Q: What does r²SCAN give for orthorhombic AlIn₂PdRh₂Zr₃ (#38)?
A: The mean atomic volume is 18.5 Å³ per atom.

Q: What does HISS give for a neutral Ta vacancy in HfTa2Si2 (P4/mbm) (30-atom cell)?
A: The mean density of states in a window of roughly ±0.4 eV centred on EF is 0.229 states/eV per atom.

Task: estimate the HSE result for Hᵢ⁰ in hexagonal PPdSr (#187) (24-atom cell, from the pure elements) (remark: doubtful: it includes the strain energy of another functional's geometry).
Answer: defect formation enthalpy ΔHf 0.04 eV

Task: estimate the r²SCAN result for a (100)-oriented tetragonal Al₂CaSe₄ surface (#97) (3.7 Å film).
Answer: calculated minimum vertical band gap 3.431 eV

Q: What does GGA-PBEsol give for Te substituting for Se in InAlSe2 (I4/mcm) (1 in 16)?
A: The substitutional energy is 0.77 eV.

Task: estimate the LDA result for triclinic Pt₇S₈Sb (#1) (middle pair) (remark: doubtful: it includes the strain energy of another functional's geometry).
Answer: binding energy Eb of the defect pair (negative for attraction) 0.534 eV

Q: What does r²SCAN give for V_Al⁰ (next to 6 Al, 3 Co and 3 Cu) in rhombohedral Al₄CoCu₂ (#166) (28-atom cell)?
A: The mean density of states in a window of roughly ±0.4 eV centred on EF is 0.370 states/eV per atom, the spin polarisation near the Fermi level is -14.47 %, the total magnetization of the cell is 4.213 Bohr magnetons and the largest on-site spin moment is 1.400 Bohr magnetons.

Q: What does r²SCAN give for a (112̄0)-oriented hexagonal AlGaZn₂Zr₂ surface (#187) (6.4 Å film)?
A: The calculated energy band gap is 0.00 eV.

Task: estimate the r²SCAN result for Zn_N⁰ (next to 4 Li, 3 Mg and 1 Zn) in rhombohedral Li₂MgN₂Zn (#160) (24-atom cell) (remark: doubtful).
Answer: total magnetization of the cell 1.062 Bohr magnetons

Task: estimate the GGA-PBEsol result for Co substituting for Mn in La2MnAuN (P4/mmm) (16.7% Co) (remark: doubtful).
Answer: mean density of states in a window of roughly ±0.4 eV centred on EF 0.753 states/eV per atom, spin polarisation near the Fermi level -0.93 %, total magnetization of the cell 0.546 Bohr magnetons and largest on-site spin moment 2.107 Bohr magnetons

Q: What does HSE give for a (112̄0)-oriented trigonal Al₂As₃In₂P surface (#156) (4.1 Å film)?
A: The calculated energy band gap is 2.67 eV.

Task: estimate the r²SCAN result for Cd_Mg (next to 2 Ag, 9 Mg and 3 Rh) in monoclinic AgMg₃Rh (#15) (1 in 18).
Answer: mean density of states in a window of roughly ±0.4 eV centred on EF 0.368 states/eV per atom

Task: estimate the r²SCAN result for cubic F₆MnTi (#225) (remark: doubtful).
Answer: conduction-band effective mass 3.50 m_e

Q: What does LDA give for Pt3Ti2NiAl9 (R3)?
A: The mean density of states in a window of roughly ±0.4 eV centred on EF is 0.504 states/eV per atom and the energy of mixing ΔE_mix (reference states: PtNiAl₃ and PtTiAl₃, both in space group P3m1) is 57.68 meV per atom.

Task: estimate the HSE result for Sn_Ta (site 3 of 3) in monoclinic C₆HfTa₅ (#12) (1 in 15) (remark: doubtful).
Answer: mean density of states in a window of roughly ±0.4 eV centred on EF 0.212 states/eV per atom

Task: estimate the HSE result for a neutral Sc-on-Co antisite in Sc3CoZn2 (P4/mmm) (24-atom cell) (remark: doubtful).
Answer: total magnetization of the cell 0.499 Bohr magnetons

Q: What does optPBE-vdW give for the (11-20) surface of Fe2Co3Ni2 (R3m) (6.2 Å film)?
A: The work function is 4.53 eV.

Q: What does r²SCAN give for a (110)-oriented tetragonal Cu₂HfSc₃ surface (#123) (9.0 Å film)?
A: The surface energy is 1.40 J m⁻².

Task: estimate the r²SCAN+D3(BJ)-ATM+SOC result for Hf2ZrSnS8 (C2/m).
Answer: mh* (harmonic average over directions) 0.870 m_e

Task: estimate the LDA result for a (001)-oriented orthorhombic Ir₂Si surface (#62) (3.8 Å film).
Answer: mean density of states in a window of roughly ±0.2 eV centred on EF 1.193 states/eV per atom

Task: estimate the r²SCAN+D4 result for LuOBr (R-3m).
Answer: conduction-band effective mass 1.32 m_e

Q: What does HSE give for orthorhombic BrCsI₂K₂ (#65)?
A: The calculated energy band gap is 4.77 eV.

Task: estimate the r²SCAN result for orthorhombic As₃Ga₆In₂Sb₅ (#42).
Answer: a 8.578 Å, lattice constant b 17.18 Å and c 12.13 Å

Task: estimate the r²SCAN+D3(BJ)-ATM result for Hg_Al in tetragonal Al₂As₅GaIn₂ (#119) (1 in 6).
Answer: substitutional energy 2.13 eV